crystal; case; theory; lowest harmonic wavenumber [cm-1]
gaseous Pt(C9H5F5NO)2 (C9H5F5NO has SMILES [O-]C(=Cc1ccccn1)C(F)(F)C(F)(F)F); from the P21/c structure with 2 formula units per primitive unit cell, hypothetical, modelled on the Pd analogue's crystal packing; rev-vdW-DF2; 14
gaseous In(py)Br3; from the crystal with space group Pbca, 8 formula units per primitive cell; rev-vdW-DF2; 13